First-principles data

DFT (r2SCAN) predicts that Ga2CuRh3 (P-3m1, #164) has a σ_abs/V for a small spherical nanoparticle in water at λ = 400–700 nm of 16 μm²/μm³ and a σ_abs/V for a small spherical nanoparticle in water at λ = 700–1350 nm of 6.6 μm²/μm³.